{"formula": "reaction Ir(EtCp)(cod)* → Ir(cyclo[CCH2CH2CHCHCH2CH2CH])(EtCp)* + H* on Ir(111) precovered with 5.6 CO per nm²", "case": "1.61 nm² cell, cod: 1,5-cyclooctadiene", "xc": "harmonic transition-state theory on rev-vdW-DF2", "remark": "this method missed its lab check on clean surfaces' barriers; the barrier may be too high, as the path starts above the reactants' lowest state; may be too fast, as any rise to the separated fragments isn't counted", "log10 of the forward rate constant in s⁻¹ at 200 °C": 2.9, "log10 of the forward rate constant in s⁻¹ at 300 °C": 4.6, "log10 of the forward rate constant in s⁻¹ at 400 °C": 5.8}
{"formula": "reaction Mo(CH2CHCH2)Cp(CO)2* + H* → Mo(CH2CHCH2)(CO)2* + CpH* on Mo(321) precovered with 10.8 H per nm²", "case": "cell cross-section 1.67 nm^2", "xc": "harmonic transition-state theory on rev-vdW-DF2", "remark": "this method missed its lab check on clean surfaces' barriers; an adsorbate's ring lies on the surface, and has nearly left its metal; the barrier may be too high, as the path starts above the reactants' lowest state; a lower path, on which other bonds change too, may exist; the barrier may be too low, as DFT didn't follow the whole path; DFT didn't follow the whole path; may be too fast, as any rise to the separated fragments isn't counted", "200 °C forward rate constant per site at unit coverages, log10(k/s⁻¹)": -6.8, "300 °C forward rate constant per site at unit coverages, log10(k/s⁻¹)": -3.1, "400 °C forward rate constant per site at unit coverages, log10(k/s⁻¹)": -0.5}